With RPBE, we obtain for the Cl_Ti substitutional defect at the (101) twin boundary in C54-type TiSi2 (areal solute density 1/0.80 nm⁻², indices referred to a cell with a < b < c) (remark: not checked against measurements; the solute relaxes over 1 Å off that site) a segregation energy from a substitutional site in bulk TiSi2 (negative if bound) (most stable site) of -0.34 eV.
With r2SCAN, we obtain for Mn occupying an interfacial Ti site in the coherent C54 TiSi2(001)/O-terminated α-quartz SiO2(0001) heterostructure (substituting on the most compressed Ti site, one solute atom per 0.59 nm², matched at 1:1 surface cells, rotated by 0.1°, SiO2 strained by -2.9% and -3.4%, with a the shortest axis and c the longest) (remark: not checked against measurements; an idealized interface, with no sites tried inside the SiO2) a segregation energy from a substitutional site in bulk TiSi2 (negative if bound) of 0.03 eV.
Calculations on S substituting for Ti at the coincidence interface of C54 TiSi2(001) with Si-terminated 3C-SiC(111) (substituting for Ti 0.9 Å from the interface plane, one solute atom per 0.59 nm², matched at 3:7 surface cells, rotated by 10.7°, SiC strained by 1.6% and 1%, with a the shortest axis and c the longest) with r2SCAN (remark: not checked against measurements; an idealized interface, with no sites tried inside the SiC; the solute relaxes over 1 Å off that site) yield a segregation energy from a substitutional site in bulk TiSi2 (negative if bound) of -2.11 eV.